| formula | symmetry | theory | ΔHf [eV atom⁻¹] |
|---|---|---|---|
| ZnMnSiO4 | Cmcm | r2SCAN+U | -2.4 |
| LaY4P5 | Immm | r2SCAN | -1.8 |
| double perovskite barium nickel tungstate | - | r2SCAN+U | -2.6 |
| NaBa3Pu2O9 | #8 | r2SCAN | -2.9 |
| Sr2LaF8 | #71 | r2SCAN | -3.9 |
| Er5Ge3C | #193 | r2SCAN | -0.9 |
| LaNbB4 | #191 | r2SCAN | -0.6 |
| Zr5BiAs2 | #140 | r2SCAN | -0.9 |
| NaCu2SbCl6 | #148 | r2SCAN+rVV10 | -1.1 |
| CsRbMn2Br6 | #15 | r2SCAN+U+rVV10 | -1.5 |
| Rb2NiMnSe4 | #70 | r2SCAN+rVV10 | -0.9 |
| CaAu2Sn2 | #129 | r2SCAN | -0.5 |
| YRh2Sn | #194 | r2SCAN | -0.8 |
| CsYIn2Br6 | #146 | r2SCAN+rVV10 | -1.5 |
| Sr2Mg3 | #64 | r2SCAN | 0.0 |
| KScHBP2O9 | P-1 | r2SCAN | -2.7 |